DFT results

| Compound | Case | Theory | Remark | E_rel (refs. bulk P42/mnm rutile and free H2O, 0 K) [meV per cation] | Bulk transformation energy from rutile (P42/mnm) to the polymorph from which the slab was cut [meV per cation] |
|---|---|---|---|---|---|
| free-standing slab model of the anatase (I41/amd) TiO2 (001) surface containing 6 cation layers | 2×2 cell, with 6 H2O taken up on each face per 57 Å² cell | LDA on r2SCAN+rVV10 geometries | not checked against measurements; these methods wrongly put other TiO2 phases below rutile | -315.1 | -35.8 |